First-principles data

Boltzmann equation in r²SCAN+rVV10 run on As2HfS2 [R-3m] (remark: without scattering by electrons) finished: ratio of the lattice thermal conductivity in r2SCAN with dispersion forces at 300 K in the best direction to that in the worst = 40.2, lattice thermal conductivity in its worst direction at 300 K by the Boltzmann equation in r2SCAN = 0.62 W/(m K), mean lattice thermal conductivity at 300 K by the Boltzmann equation in r2SCAN = 16.89 W/(m K)
Boltzmann equation in r²SCAN+D4 run on CdCl4O2Tm2 [P-3m1], temperature: 300 finished: ratio of the lattice thermal conductivity in r2SCAN with dispersion forces at 300 K in the best direction to that in the worst = 25.3, mean width of the phonons, as a share of their frequency, in r2SCAN with dispersion forces at 300 K = 2.2 %, share of the lattice thermal conductivity that is tunnelling between modes at 300 K by the Boltzmann equation in r2SCAN = 2.00 %